Simulation summary

## the gas-phase insertion MoBr4 + SiCl2 → Mo(SiBrCl2)Br3
PBE0-D3(BJ)//ωB97X-D3(BJ) results
remark: the same calculation in ωB97M-V missed its lab check on transition metals' reaction enthalpies
reaction enthalpy at 298 K: -161.3 kJ/mol

## SiH2I2* on Si-terminated IrSi(011) (b < a < c) at a preadsorbed Si coverage of 7.6 nm⁻², 1.57 nm² cell
rev-vdW-DF2 results
remark: this method missed its lab check on clean surfaces; an adsorbed state may be short-lived; it may split as it lands; it binds differently on the clean surface
change in adsorption energy from the clean surface (positive if weaker): 0.14 eV

## fluorine-terminated m-HfO2(-111) with a F surface density of 18.3 nm⁻², reaction Hf* + F* + Htfac(g) → Hf(tfac)* + HF(g) (tfac = trifluoroacetylacetonate) at a top Hf atom (originally bonded to 6 F; already out on the surface, 6.3 Å from its lattice site), in a rebuilt form of the surface, 1.31 nm² cell
HSE06-D3(BJ)//r²SCAN+rVV10 results
remark: not checked against measurements; the surface has many rebuilt forms, and lower ones may exist; the surface is metastable, as it has a lower form
reaction energy of the ligand's uptake: -1.04 eV

## amorphous oxide with a metal composition of In:Ga:Zn = 1:1:4, Zn atom (bonded to 4 O; 3.64 Å from the defect) at an O vacancy with one H 3.4 Å away (charge -1; as H on metal; the missing O was bonded to 1 Ga and 2 Zn; the metals nearest to the vacant site are Zn at 1.6 Å, Zn at 1.7 Å, Zn at 2.1 Å, Zn at 2.2 Å and Zn at 3.3 Å)
LAK on r²SCAN geometries results
remark: such values missed their lab check; a learned potential made the glass; it may ionize in a larger cell; metals trap two of the electrons, and in HSE06 such forms are almost never as stable as charge +1; includes a lasting rearrangement of the glass
quadrupole coupling C_Q of ⁶⁷Zn: 20.1 MHz